a regular Hf atom (as a self-trapping site) near the interface of amorphous HfO2 on amorphous SiO2, 1.7 Å into the amorphous HfO2 from interface 1, at a site bonded to 6 O, Fermi level at the VBM of amorphous HfO2 by hybrid DFT (HSE06) (remark: one site in one model; not checked against measurements) → E_f(0) vs. as-built neutral site 0.00 eV, E_f(-1) vs. as-built neutral site 5.11 eV, E_f(-2) vs. as-built neutral site 10.61 eV
regular O atom (as a self-trapping site) near the interface of amorphous HfO2 on amorphous In3GaZn2O8, 6.2 Å into the amorphous HfO2 from interface 2, at a site bonded to 2 Hf, Fermi level at the VBM of amorphous In3GaZn2O8 by HISS (remark: one site in one model; not checked against measurements) → E_f(+2) vs. as-built neutral site -2.98 eV, E_f(+1) vs. as-built neutral site -1.19 eV, E_f(0) vs. as-built neutral site 0.00 eV
a regular Si-Si bond near the interface of SiO2 on Si(001) under 1.5% biaxial tension, 1.6 Å into the Si from interface 1, at a site bonded to 1 O + 3 Si, Fermi level at the VBM of Si by HISS (remark: one site in one model; not checked against measurements) → E_f(0) vs. as-built neutral site 0.00 eV
a regular As-As bond near the interface of Al2O3 on As-terminated In0.5Ga0.5As(001), 1.2 Å into the In0.5Ga0.5As from interface 2, the lower As-terminated (001) face of In0.5Ga0.5As against Al2O3, at a site bonded to 1 Al + 1 As + 1 Ga + 1 In, Fermi level at the VBM of In0.5Ga0.5As by hybrid DFT (HSE06) (remark: one site in one model; includes a wider rearrangement of the stack; not checked against measurements) → E_f(+1) vs. as-built neutral site 0.22 eV